DFT results

1. Ni_i in amorphous La$_{2}$Si$_{2}$O$_{7}$, charge +3, Fermi level at the gap centre, ⟨lowest-energy site⟩ averaged over the simulation cells: DFT-r2SCAN (remark: not checked against measurements; a learned potential made the glass; the glass settled further in some cells) solution energy relative to bulk Ni 3.05 eV, solution energy relative to a free Ni atom -1.54 eV
2. Ti2CN in I41/amd, interstitial Zn, an ordered alloy: PBEsol on r2SCAN geometries (remark: not checked against measurements) solution energy of Zn relative to bulk Zn 7.98 eV
3. RuO2 in P42/mnm, C trapped at a vacancy of O, C next to 3 Ru, including the vacancy's formation, C taken from diamond, removed O referred to the pure element: RPBE on rescaled r2SCAN geometries (remark: not checked against measurements; run without spin, though r2SCAN would give the crystal moments) E$_{sol}$ (no ZPE) 3.17 eV
4. Ni_i in amorphous Ta$_{2}$O$_{5}$, charge +1, Fermi level at the gap centre, ⟨lowest-energy site⟩ averaged over the simulation cells: PBEsol on r2SCAN geometries (remark: not checked against measurements; a learned potential made the glass) solution energy relative to bulk Ni 0.81 eV, solution energy relative to a free Ni atom -4.65 eV
5. nickel monoaluminide (NiAl) in Pm$\bar{3}$m, interstitial I, minimum-energy position, for HI decomposing to dissolved I and free H$_{2}$: PBEsol on rescaled r2SCAN geometries (remark: not checked against measurements; the lowest interstitial has a host atom off its site, which may take a high barrier to reach; the small cell strains the interstitial, raising its energy) E$_{sol}$ (no ZPE) 8.93 eV, solution energy E$_{sol}$ with r²SCAN ZPE 8.94 eV
6. Ni2Al3 in P-3m1, Hf on Ni's site, rich limits set by the pure elements or spontaneous vacancies, ignoring other compounds: optB86b-vdW on r2SCAN geometries (remark: not checked against measurements; may not be converged with the cell's size) defect formation energy of dissolved Hf, Ni-rich chemical potentials, bulk Hf reference 3.87 eV, defect formation energy of dissolved Hf, Al-rich chemical potentials, bulk Hf reference 2.32 eV
7. niobium nitride (NbN) in P$\bar{6}$m2, substitutional Sb on the Nb site: DFT-r2SCAN (remark: not checked against measurements) solution energy of Sb relative to bulk Sb and bulk Nb 5.79 eV
8. RuTi in Pm$\bar{3}$m, substitutional Hf on the Ti site: optB86b-vdW on r2SCAN geometries (remark: not checked against measurements) solution energy of Hf relative to bulk Hf and bulk Ti 0.25 eV
9. Ta in P42/mnm, Be on Ta's site, the lowest of the inequivalent sites: PBEsol on r2SCAN geometries (remark: not checked against measurements) solution energy of Be relative to bulk Be 0.37 eV
10. dinickel silicide (Ni$_{2}$Si) in Pnma, substitutional Mg on the Si site: RPBE on r2SCAN geometries (remark: not checked against measurements) solution energy of Mg relative to bulk Mg and bulk Si 1.00 eV
11. AlOs in Pm$\bar{3}$m, substitutional Pd on the Al site: optB86b-vdW on r2SCAN geometries (remark: not checked against measurements) solution energy of Pd relative to bulk Pd and bulk Al 2.02 eV
12. an extra Y atom in amorphous ZrO2, charge +3, Fermi level at mid-gap, mean over cells' lowest sites: r2SCAN+rVV10 on r2SCAN geometries (remark: not checked against measurements; a learned potential made the glass) solution energy relative to bulk Y -6.64 eV, solution energy relative to a free Y atom -10.98 eV
13. iridium monosilicide (IrSi) in Pnma, substitutional K on the Ir site, chemical-potential range limited by precipitation of the pure elements or by vacancies forming spontaneously, without other compounds as competing phases: optB86b-vdW on r2SCAN geometries (remark: not checked against measurements) defect formation energy of dissolved K, Ir-rich chemical potentials, bulk K reference 4.91 eV, defect formation energy of dissolved K, Si-rich chemical potentials, bulk K reference 3.61 eV
14. trinickel silicide (Ni$_{3}$Si) in Pm$\bar{3}$m, substitutional Cr on the Ni site, chemical-potential range limited by precipitation of the pure elements or by vacancies forming spontaneously, without other compounds as competing phases: PBEsol on r2SCAN geometries (remark: not checked against measurements) defect formation energy of dissolved Cr, Ni-rich chemical potentials, bulk Cr reference 1.05 eV, defect formation energy of dissolved Cr, Si-rich chemical potentials, bulk Cr reference 0.35 eV
15. hafnium nitride (HfN) in Fm$\bar{3}$m, substitutional Cr on the Hf site, chemical-potential range limited by precipitation of the pure elements or by vacancies forming spontaneously, without other compounds as competing phases: DFT-r2SCAN (remark: not checked against measurements) defect formation energy of dissolved Cr, Hf-rich chemical potentials, bulk Cr reference 2.12 eV, defect formation energy of dissolved Cr, N-rich chemical potentials, bulk Cr reference 1.24 eV
16. Li_i in amorphous W$_{50}$Si$_{20}$N$_{30}$, initially placed in the largest voids and relaxed, averaged over sites: RPBE on r2SCAN geometries (remark: not checked against measurements; a learned potential made the glass) solution energy relative to bulk Li -0.42 eV